PBEsol on HSE06 geometries run on 4H-CSi (P6_3mc), Zn substitutional on Si, 4H polytype, charge -1, spin 1/2, on the hexagonal site of Si, about Cs symmetry, nucleus: C with 4 Si at 1.88 to 1.89 Å, 2.94 Å from the atom with the most spin (remark: a mean over unlike nuclei or directions) finished: ¹³C isotropic hyperfine parameter a_iso = 6.58 MHz, b(¹³C) (where A∥ = a + 2b) = 3.75 MHz, net spin within the atom's Voronoi cell = 0.035 electrons